Calculated properties

r²SCAN+rVV10 gives LaSb3O9 (space group Cmcm) a ΔEf of -2.1 eV atom⁻¹.
r²SCAN gives As4In2MgSn (space group I-42m) a ΔEf of -0.4 eV atom⁻¹.
r²SCAN gives Ag4Ba3Sr (space group Pm) a ΔEf of -0.3 eV atom⁻¹.
r²SCAN gives CoNb2 (space group I4/mcm) a ΔEf of -0.1 eV atom⁻¹.
r²SCAN gives Ho2Nb3Si4 (space group P21/c) a ΔEf of -0.9 eV atom⁻¹.
r²SCAN predicts that S4SiSr2 (space group P21/m) has a ΔEf of -1.8 eV atom⁻¹.
r²SCAN predicts that BiPtTi6 (space group Pm-3) has a ΔEf of -0.4 eV atom⁻¹.
r²SCAN predicts that CN15Ti24 (space group R3) (ISPIN = 1) has a ΔEf of -1.6 eV atom⁻¹.